Relaxed structures from a DFT study of MoO2Br2 adsorbed on Si-terminated Mo3Si(110) precovered with 7.4 Cl per nm²

They can include metastable forms and reference structures, such as a clean host or a free molecule. Learned potentials proposed many of the starting structures, and made any amorphous part.

A slab (Br2Cl10Mo49O2Si24), relaxed in rev-vdW-DF2 with the first 32 atoms held:
87
Lattice="11.9807 0 0 -3.9936 11.2955 0 0 0 25" pbc="T T F"
Si 5.99 0 6
Si 9.984 1.412 6
Si 1.997 2.824 6
Si 5.99 4.236 6
Si -1.997 5.648 6
Si 1.997 7.06 6
Si 5.99 8.472 6
Si -1.997 9.884 6
Mo 0.499 0.706 6.865
Mo 3.494 0.706 6.865
Mo -0.499 3.53 6.865
Mo 8.486 3.53 6.865
Mo 4.493 6.354 6.865
Mo 7.488 6.354 6.865
Mo 0.499 9.178 6.865
Mo 3.494 9.178 6.865
Mo 7.987 0.706 7.729
Mo 5.99 2.118 7.729
Mo 3.994 3.53 7.729
Mo 1.997 4.942 7.729
Mo 0 6.354 7.729
Mo -1.997 7.766 7.729
Mo 7.987 9.178 7.729
Mo 5.99 10.589 7.729
Mo 1.498 2.118 8.594
Mo 10.483 2.118 8.594
Mo 6.489 4.942 8.594
Mo 9.485 4.942 8.594
Mo 2.496 7.766 8.594
Mo 5.491 7.766 8.594
Mo -1.498 10.589 8.594
Mo 1.498 10.589 8.594
Si 3.991 1.423 9.425
Si 7.965 2.83 9.412
Si -0.004 4.228 9.421
Si 3.998 5.636 9.446
Si 7.999 7.058 9.421
Si -0.01 8.453 9.423
Si 4.004 9.893 9.437
Si 7.985 11.285 9.446
Mo 9.456 0.637 10.317
Mo 6.543 0.795 10.312
Mo 1.47 6.25 10.325
Mo -2.548 9.108 10.328
Mo 6.526 9.225 10.33
Mo 5.396 3.45 10.363
Mo 2.558 3.622 10.388
Mo -1.446 6.44 10.393
Mo 2.003 0.725 11.102
Mo -0.016 2.11 11.127
Mo 9.963 3.501 11.1
Mo 7.988 4.941 11.071
Mo 2.01 9.173 11.053
Mo -0.001 10.589 11.131
Mo 5.983 6.362 11.162
Mo 4.007 7.761 11.156
Mo 7.645 2.251 12.019
Mo 0.383 4.762 12.014
Mo 8.334 7.615 12.045
Mo 4.468 10.48 12.049
Mo -0.368 8.016 12.075
Mo 7.527 10.696 12.061
Mo 4.348 1.868 12.177
Mo 3.63 5.119 12.282
Si 2.039 11.268 12.645
Si 6.028 4.245 12.667
Si 9.888 5.596 12.728
Si 2.015 7.073 12.663
Si -2.012 9.865 12.707
Si 1.918 2.783 12.777
Si 9.966 1.354 12.857
Si 6.003 8.528 12.867
Cl -0.7 4.886 14.307
O 1.734 2.664 14.436
Cl 7.1 3.385 14.364
Cl 8.733 6.83 14.399
Cl 0.825 7.756 14.382
Cl -3.153 10.558 14.434
Cl 3.083 10.667 14.445
Cl 4.366 1.626 14.614
Cl 3.62 5.052 14.692
Cl 10.203 1.669 14.93
Cl 5.652 8.173 14.91
Mo 2.548 2.668 16.121
O 2.066 1.219 16.797
Br 1.094 4.271 17.207
Br 4.521 3.179 17.479

A slab (Br2Cl10Mo49O2Si24), relaxed in rev-vdW-DF2 with the first 32 atoms held:
87
Lattice="11.9807 0 0 -3.9936 11.2955 0 0 0 25" pbc="T T F"
Si 5.99 0 6
Si 9.984 1.412 6
Si 1.997 2.824 6
Si 5.99 4.236 6
Si -1.997 5.648 6
Si 1.997 7.06 6
Si 5.99 8.472 6
Si -1.997 9.884 6
Mo 0.499 0.706 6.865
Mo 3.494 0.706 6.865
Mo -0.499 3.53 6.865
Mo 8.486 3.53 6.865
Mo 4.493 6.354 6.865
Mo 7.488 6.354 6.865
Mo 0.499 9.178 6.865
Mo 3.494 9.178 6.865
Mo 7.987 0.706 7.729
Mo 5.99 2.118 7.729
Mo 3.994 3.53 7.729
Mo 1.997 4.942 7.729
Mo 0 6.354 7.729
Mo -1.997 7.766 7.729
Mo 7.987 9.178 7.729
Mo 5.99 10.589 7.729
Mo 1.498 2.118 8.594
Mo 10.483 2.118 8.594
Mo 6.489 4.942 8.594
Mo 9.485 4.942 8.594
Mo 2.496 7.766 8.594
Mo 5.491 7.766 8.594
Mo -1.498 10.589 8.594
Mo 1.498 10.589 8.594
Si 4.003 1.447 9.394
Si 7.967 2.813 9.431
Si 0.013 4.256 9.424
Si 8.005 7.074 9.394
Si 4.018 9.899 9.427
Si 7.984 11.289 9.398
Si 3.988 5.675 9.461
Si -0.006 8.455 9.479
Mo 9.449 0.652 10.335
Mo 6.538 0.755 10.313
Mo 2.525 3.642 10.322
Mo 6.575 9.273 10.335
Mo 5.449 3.487 10.39
Mo -1.452 6.409 10.389
Mo -2.52 9.119 10.401
Mo 1.422 6.309 10.474
Mo 1.991 0.721 11.039
Mo -0.021 2.092 11.123
Mo 9.99 3.483 11.099
Mo 8.019 4.942 11.081
Mo 6.04 6.391 11.098
Mo 4.021 7.824 11.085
Mo 1.996 9.221 11.1
Mo 0.036 10.624 11.105
Mo 4.381 1.924 11.989
Mo 8.43 7.558 12.035
Mo 7.602 2.169 12.05
Mo 3.66 5.144 12.09
Mo 4.357 10.499 12.086
Mo 7.64 10.776 12.127
Mo 0.361 4.675 12.168
Mo -0.606 7.932 12.223
Si 1.995 2.75 12.629
Si 6.131 8.615 12.665
Si 6.006 0.041 12.844
Si 6.223 4.226 12.783
Si 9.918 5.364 12.822
Si 1.999 7.257 12.775
Si -1.812 10.251 12.841
Si 9.948 1.422 12.853
O 4.962 4.783 13.739
Mo 4.934 6.86 13.738
O 2.988 6.328 13.781
Cl -2.364 7.982 14.066
Cl 3.329 2.468 14.306
Cl 7.149 3.01 14.412
Cl 0.758 8.026 14.403
Cl 7.401 10.235 14.436
Cl 0.678 4.624 14.491
Br 4.227 9.315 14.594
Cl -1.477 10.767 14.838
Cl 5.739 0.009 14.932
Cl 10.264 1.853 14.873
Cl 9.541 5.103 14.853
Br 6.505 6.759 15.614

A slab (Br2Cl10Mo49O2Si24), relaxed in rev-vdW-DF2 with the first 32 atoms held:
87
Lattice="11.9807 0 0 -3.9936 11.2955 0 0 0 25" pbc="T T F"
Si 5.99 0 6
Si 9.984 1.412 6
Si 1.997 2.824 6
Si 5.99 4.236 6
Si -1.997 5.648 6
Si 1.997 7.06 6
Si 5.99 8.472 6
Si -1.997 9.884 6
Mo 0.499 0.706 6.865
Mo 3.494 0.706 6.865
Mo -0.499 3.53 6.865
Mo 8.486 3.53 6.865
Mo 4.493 6.354 6.865
Mo 7.488 6.354 6.865
Mo 0.499 9.178 6.865
Mo 3.494 9.178 6.865
Mo 7.987 0.706 7.729
Mo 5.99 2.118 7.729
Mo 3.994 3.53 7.729
Mo 1.997 4.942 7.729
Mo 0 6.354 7.729
Mo -1.997 7.766 7.729
Mo 7.987 9.178 7.729
Mo 5.99 10.589 7.729
Mo 1.498 2.118 8.594
Mo 10.483 2.118 8.594
Mo 6.489 4.942 8.594
Mo 9.485 4.942 8.594
Mo 2.496 7.766 8.594
Mo 5.491 7.766 8.594
Mo -1.498 10.589 8.594
Mo 1.498 10.589 8.594
Si 0.007 0.007 9.401
Si 3.979 1.437 9.411
Si 0.028 4.231 9.412
Si 8.005 7.086 9.427
Si 4.01 9.908 9.429
Si 7.977 2.82 9.455
Si 3.987 5.639 9.455
Si 0 8.461 9.457
Mo 9.442 0.657 10.339
Mo 6.523 0.759 10.316
Mo -1.458 6.401 10.318
Mo 6.566 9.286 10.308
Mo 5.451 3.478 10.396
Mo 2.545 3.604 10.392
Mo 1.463 6.298 10.404
Mo -2.529 9.114 10.351
Mo 1.969 0.67 11.115
Mo -0.023 2.079 11.12
Mo 9.995 3.536 11.124
Mo 8.03 4.958 11.103
Mo 6.028 6.375 11.069
Mo 4.003 7.809 11.07
Mo 1.999 9.221 11.108
Mo 0.006 10.602 11.123
Mo 4.356 1.898 12.006
Mo 0.337 4.734 12.018
Mo 7.589 2.167 12.058
Mo 3.684 5.202 12.113
Mo 8.438 7.58 12.096
Mo -0.488 7.868 12.06
Mo 4.341 10.513 12.092
Mo 7.621 10.772 12.139
Si 6.042 8.579 12.576
Si 1.941 2.752 12.746
Si 9.956 1.469 12.847
Si 6.208 4.251 12.787
Si 1.958 7.262 12.795
Si -1.917 9.884 12.843
Si 5.987 0.031 12.862
Si -1.974 5.649 12.864
O 4.957 4.798 13.757
O 2.919 6.29 13.77
Mo 4.927 6.899 13.849
Cl 3.475 2.21 14.318
Cl 0.909 4.077 14.331
Cl 7.218 3.119 14.411
Cl 7.436 7.175 14.435
Cl 0.548 7.818 14.413
Cl 7.404 10.412 14.438
Br 4.295 9.41 14.584
Cl 10.199 1.946 14.866
Cl 9.945 5.36 14.935
Cl -1.534 10.242 14.864
Cl 1.703 11.215 14.938
Br 4.79 6.569 16.323

A slab (Br2Cl10Mo49O2Si24), relaxed in rev-vdW-DF2 with the first 32 atoms held:
87
Lattice="11.9807 0 0 -3.9936 11.2955 0 0 0 25" pbc="T T F"
Si 5.99 0 6
Si 9.984 1.412 6
Si 1.997 2.824 6
Si 5.99 4.236 6
Si -1.997 5.648 6
Si 1.997 7.06 6
Si 5.99 8.472 6
Si -1.997 9.884 6
Mo 0.499 0.706 6.865
Mo 3.494 0.706 6.865
Mo -0.499 3.53 6.865
Mo 8.486 3.53 6.865
Mo 4.493 6.354 6.865
Mo 7.488 6.354 6.865
Mo 0.499 9.178 6.865
Mo 3.494 9.178 6.865
Mo 7.987 0.706 7.729
Mo 5.99 2.118 7.729
Mo 3.994 3.53 7.729
Mo 1.997 4.942 7.729
Mo 0 6.354 7.729
Mo -1.997 7.766 7.729
Mo 7.987 9.178 7.729
Mo 5.99 10.589 7.729
Mo 1.498 2.118 8.594
Mo 10.483 2.118 8.594
Mo 6.489 4.942 8.594
Mo 9.485 4.942 8.594
Mo 2.496 7.766 8.594
Mo 5.491 7.766 8.594
Mo -1.498 10.589 8.594
Mo 1.498 10.589 8.594
Si 3.994 1.422 9.424
Si 7.96 2.832 9.409
Si -0.001 4.232 9.426
Si 4 5.638 9.448
Si 7.996 7.066 9.423
Si -0.009 8.471 9.419
Si 4.006 9.893 9.438
Si -3.985 11.278 9.447
Mo 9.458 0.636 10.313
Mo 6.543 0.798 10.315
Mo 1.472 6.252 10.319
Mo 6.531 9.222 10.338
Mo 5.4 3.457 10.363
Mo 2.561 3.621 10.379
Mo -1.449 6.464 10.353
Mo -2.555 9.084 10.374
Mo 2.006 0.733 11.099
Mo -0.013 2.109 11.122
Mo 9.968 3.489 11.073
Mo 7.993 4.958 11.079
Mo 2.013 9.176 11.056
Mo 0.006 10.593 11.131
Mo 5.992 6.378 11.174
Mo 4.005 7.764 11.152
Mo 7.653 2.267 12.013
Mo 0.402 4.782 12.016
Mo 4.468 10.501 12.047
Mo -0.361 8.013 12.077
Mo 7.514 10.702 12.063
Mo 4.343 1.878 12.174
Mo 8.343 7.526 12.187
Mo 3.623 5.117 12.278
Si 9.948 5.561 12.63
Si 2.031 11.277 12.645
Si 6.02 4.254 12.666
Si 2.014 7.07 12.666
Si -1.979 9.895 12.697
Si 1.918 2.802 12.774
Si 9.965 1.369 12.854
Si 5.96 8.526 12.867
Cl -0.861 5.006 14.341
O 1.725 2.676 14.432
Cl 7.104 3.415 14.358
Cl 0.85 7.776 14.39
Cl -3.154 10.638 14.373
Cl 8.573 7.332 14.542
Cl 3.058 10.721 14.455
Cl 4.362 1.645 14.612
Cl 3.629 5.052 14.692
Cl 10.219 1.699 14.923
Cl 5.458 8.236 14.886
Mo 2.536 2.693 16.116
O 2.055 1.243 16.794
Br 1.062 4.298 17.172
Br 4.501 3.207 17.483

A slab (Br2Cl10Mo49O2Si24), relaxed in rev-vdW-DF2 with the first 32 atoms held:
87
Lattice="11.9807 0 0 -3.9936 11.2955 0 0 0 25" pbc="T T F"
Si 5.99 0 6
Si 9.984 1.412 6
Si 1.997 2.824 6
Si 5.99 4.236 6
Si -1.997 5.648 6
Si 1.997 7.06 6
Si 5.99 8.472 6
Si -1.997 9.884 6
Mo 0.499 0.706 6.865
Mo 3.494 0.706 6.865
Mo -0.499 3.53 6.865
Mo 8.486 3.53 6.865
Mo 4.493 6.354 6.865
Mo 7.488 6.354 6.865
Mo 0.499 9.178 6.865
Mo 3.494 9.178 6.865
Mo 7.987 0.706 7.729
Mo 5.99 2.118 7.729
Mo 3.994 3.53 7.729
Mo 1.997 4.942 7.729
Mo 0 6.354 7.729
Mo -1.997 7.766 7.729
Mo 7.987 9.178 7.729
Mo 5.99 10.589 7.729
Mo 1.498 2.118 8.594
Mo 10.483 2.118 8.594
Mo 6.489 4.942 8.594
Mo 9.485 4.942 8.594
Mo 2.496 7.766 8.594
Mo 5.491 7.766 8.594
Mo -1.498 10.589 8.594
Mo 1.498 10.589 8.594
Si 4.012 1.391 9.421
Si 7.972 2.803 9.426
Si -0.02 4.251 9.427
Si 8.008 7.046 9.427
Si -0.015 8.45 9.412
Si 3.967 9.894 9.42
Si 3.988 5.636 9.459
Si 7.977 11.287 9.458
Mo 9.423 0.63 10.333
Mo 5.44 3.446 10.333
Mo 2.531 3.586 10.322
Mo 1.453 6.28 10.307
Mo -2.551 9.111 10.307
Mo 6.53 9.228 10.322
Mo 6.55 0.791 10.439
Mo -1.449 6.422 10.434
Mo 1.993 0.718 11.139
Mo 0.029 2.128 11.095
Mo 9.974 3.504 11.109
Mo 7.966 4.923 11.11
Mo 5.99 6.384 11.095
Mo 4.006 7.766 11.139
Mo 1.972 9.135 11.122
Mo -0.031 10.552 11.123
Mo 4.32 1.953 12.019
Mo 0.458 4.781 12.04
Mo 8.35 7.672 12.041
Mo 4.395 10.37 12.017
Mo 3.524 5.011 12.086
Mo 7.542 10.641 12.083
Mo 7.689 2.402 12.209
Mo -0.338 7.994 12.152
Si 10.042 1.427 12.659
Si 5.985 4.294 12.661
Si 2.061 6.97 12.739
Si -2.105 9.908 12.737
Si 1.947 11.224 12.738
Si 9.91 5.544 12.751
Si 2 2.845 12.857
Si 6.011 8.479 12.858
O -0.418 7.842 14.042
Cl 4.793 1.095 14.33
Cl -0.658 4.768 14.332
Cl 8.72 6.617 14.337
Cl 3.433 10.525 14.327
Cl 10.839 0.534 14.453
Cl 4.878 4.752 14.452
Cl 7.789 2.539 14.571
Cl 1.784 2.512 14.932
Cl 5.766 8.165 14.931
Cl 2.138 7.374 15.158
Br -1.766 10.114 15.348
Mo -0.011 8.311 15.778
O -0.744 7.196 16.777
Br 1.209 9.925 17.184

A slab (Br2Cl10Mo49O2Si24), relaxed in rev-vdW-DF2 with the first 32 atoms held:
87
Lattice="11.9807 0 0 -3.9936 11.2955 0 0 0 25" pbc="T T F"
Si 5.99 0 6
Si 9.984 1.412 6
Si 1.997 2.824 6
Si 5.99 4.236 6
Si -1.997 5.648 6
Si 1.997 7.06 6
Si 5.99 8.472 6
Si -1.997 9.884 6
Mo 0.499 0.706 6.865
Mo 3.494 0.706 6.865
Mo -0.499 3.53 6.865
Mo 8.486 3.53 6.865
Mo 4.493 6.354 6.865
Mo 7.488 6.354 6.865
Mo 0.499 9.178 6.865
Mo 3.494 9.178 6.865
Mo 7.987 0.706 7.729
Mo 5.99 2.118 7.729
Mo 3.994 3.53 7.729
Mo 1.997 4.942 7.729
Mo 0 6.354 7.729
Mo -1.997 7.766 7.729
Mo 7.987 9.178 7.729
Mo 5.99 10.589 7.729
Mo 1.498 2.118 8.594
Mo 10.483 2.118 8.594
Mo 6.489 4.942 8.594
Mo 9.485 4.942 8.594
Mo 2.496 7.766 8.594
Mo 5.491 7.766 8.594
Mo -1.498 10.589 8.594
Mo 1.498 10.589 8.594
Si 3.988 1.418 9.427
Si 7.968 2.838 9.432
Si 0.021 4.221 9.43
Si 3.997 5.642 9.426
Si 7.985 7.071 9.418
Si -3.99 11.285 9.416
Si -0.01 8.461 9.453
Si 4.004 9.895 9.451
Mo 9.438 0.642 10.331
Mo 6.533 0.789 10.324
Mo 1.452 6.269 10.328
Mo -1.451 6.419 10.333
Mo -2.53 9.098 10.327
Mo 6.523 9.259 10.321
Mo 5.391 3.439 10.381
Mo 2.597 3.623 10.383
Mo 2.003 0.709 11.11
Mo -0.038 2.093 11.086
Mo 9.985 3.531 11.131
Mo 8.025 4.966 11.086
Mo 5.987 6.349 11.107
Mo 1.997 9.18 11.075
Mo 3.991 7.766 11.155
Mo 0.005 10.593 11.164
Mo 7.633 2.247 12.02
Mo 0.35 4.803 12.019
Mo 8.403 7.586 12.036
Mo 7.567 10.77 12.031
Mo -0.466 7.878 12.122
Mo 4.459 10.477 12.12
Mo 4.297 1.857 12.237
Mo 3.704 5.217 12.239
Si 1.919 2.788 12.649
Si 6.07 4.268 12.654
Si 1.978 7.09 12.668
Si 5.998 8.538 12.709
Si -2.003 9.815 12.719
Si 2.024 11.273 12.676
Si 9.963 1.383 12.856
Si -1.98 5.678 12.857
Cl 7.046 3.355 14.357
Cl 0.965 3.716 14.355
Cl 7.158 7.693 14.38
Cl -3.224 10.654 14.356
Cl 0.892 7.618 14.457
Cl 3.126 10.698 14.467
Cl 4.17 1.862 14.598
Cl 3.817 5.321 14.596
Cl 10.156 1.672 14.939
Cl 9.823 5.396 14.938
O -0.412 10.103 15.891
Br 1.806 1.249 17.415
Mo -0.4 10.941 17.366
Br 5.752 0.619 17.77
O -0.69 9.799 18.575

A slab (Cl10Mo48Si24), relaxed in rev-vdW-DF2 with the first 32 atoms held:
82
Lattice="11.9807 0 0 -3.9936 11.2955 0 0 0 25" pbc="T T F"
Si 5.99 0 6
Si 9.984 1.412 6
Si 1.997 2.824 6
Si 5.99 4.236 6
Si -1.997 5.648 6
Si 1.997 7.06 6
Si 5.99 8.472 6
Si -1.997 9.884 6
Mo 0.499 0.706 6.865
Mo 3.494 0.706 6.865
Mo -0.499 3.53 6.865
Mo 8.486 3.53 6.865
Mo 4.493 6.354 6.865
Mo 7.488 6.354 6.865
Mo 0.499 9.178 6.865
Mo 3.494 9.178 6.865
Mo 7.987 0.706 7.729
Mo 5.99 2.118 7.729
Mo 3.994 3.53 7.729
Mo 1.997 4.942 7.729
Mo 0 6.354 7.729
Mo -1.997 7.766 7.729
Mo 7.987 9.178 7.729
Mo 5.99 10.589 7.729
Mo 1.498 2.118 8.594
Mo 10.483 2.118 8.594
Mo 6.489 4.942 8.594
Mo 9.485 4.942 8.594
Mo 2.496 7.766 8.594
Mo 5.491 7.766 8.594
Mo -1.498 10.589 8.594
Mo 1.498 10.589 8.594
Si 3.999 1.421 9.423
Si 7.954 2.835 9.411
Si 0 4.239 9.436
Si 4.01 5.652 9.45
Si 7.996 7.065 9.427
Si -0.006 8.47 9.423
Si 4.005 9.892 9.436
Si -3.985 11.277 9.443
Mo 9.452 0.634 10.31
Mo 6.535 0.801 10.319
Mo 2.574 3.624 10.326
Mo 1.475 6.246 10.337
Mo 6.531 9.221 10.34
Mo 5.39 3.461 10.374
Mo -1.442 6.461 10.356
Mo -2.551 9.082 10.371
Mo 2.009 0.736 11.093
Mo -0.019 2.108 11.118
Mo 9.967 3.487 11.077
Mo 7.992 4.96 11.085
Mo 2.014 9.184 11.054
Mo 0.008 10.599 11.134
Mo 5.992 6.379 11.182
Mo 4.005 7.768 11.151
Mo 7.652 2.272 12.013
Mo 4.466 10.508 12.045
Mo 0.414 4.754 12.061
Mo -0.361 8.013 12.077
Mo 7.518 10.711 12.057
Mo 4.3 1.868 12.216
Mo 8.347 7.532 12.194
Mo 3.616 5.126 12.294
Si 9.946 5.569 12.632
Si 1.98 2.874 12.653
Si 6.014 4.256 12.672
Si 2.023 7.097 12.668
Si -1.978 9.894 12.694
Si 2.023 11.278 12.654
Si 9.96 1.365 12.851
Si 5.96 8.533 12.869
Cl -0.838 5.024 14.347
Cl 7.088 3.394 14.352
Cl 0.865 7.793 14.389
Cl -3.138 10.679 14.362
Cl 3.046 10.738 14.457
Cl 4.247 1.705 14.576
Cl 8.58 7.365 14.551
Cl 3.592 5.116 14.659
Cl 10.226 1.714 14.917
Cl 5.464 8.27 14.891
